r2SCAN with half a core hole predicts that the mean spectrum of 8 random O atoms in amorphous InGaZnO4 of low density (4.75 g/cm³) (defect-free, quenched sample 7, 1 eV broadening, energy scale calibrated to ZnO's measured peak) (remark: such values missed their lab check; a learned potential made the glass) has an onset of the O K-edge absorption (where the cross-section reaches 0.25 Mb) of 531.81 eV, a centroid of the O K-edge absorption (over 528 to 548 eV) of 538.97 eV and a peak energy of the O K-edge absorption (the only peak) of 535.5 eV.